{"compound": "ordered Rb0.5K0.5O", "space_group": "C2/m, #12", "system": "superlattice with 2/2 periodicity", "method": "DFT-HSE06", "calculated bandgap [eV]": 3.81}
{"compound": "AgTi", "space_group": "Pmma, #51", "method": "DFT-r2SCAN", "unit cell dimension a [angstrom]": 4.657, "b-axis lattice constant [angstrom]": 2.911, "c [angstrom]": 5.059, "D_calc [g/cm³]": 7.543, "⟨dNN⟩ [angstrom]": 2.865, "average distance between Ag and its 12 nearest neighbours [angstrom]": 2.893}
{"compound": "Ir5Mn", "space_group": "Cmmm, #65", "method": "MACE-MPA-0 (machine-learned potential)", "mean atomic volume [Å³/atom]": 14.2}
{"compound": "Ru3Ir3Nb2", "space_group": "P-6m2, #187", "system": "superlattice with 1/1 periodicity", "method": "DFT-r2SCAN", "mean atomic volume [Å³/atom]": 14.7}